First-principles data

Th2Co3 (Cmce)
functional: r2SCAN
G-modulus: 22 GPa
Young's modulus E: 61 GPa